First-principles data

Within PBEsol ΔSCF on r2SCAN+rVV10 geometries, a surface Ru atom (bonded to H, 6 Al and 4 Ru; 0.1 Å above the adsorbate-free surface's top heavy atom) beside reacted MeSH (split into CH3S (on Ru) and H (on Ru)) on bare RuAl(110) surface (surface coverage 1.00 nm⁻²) (remark: its lab check passed, but had no case like this; other products may be lower) is found to have a core-level Ru 3d5/2 binding-energy shift (relative to the substrate's own line) of -0.06 eV.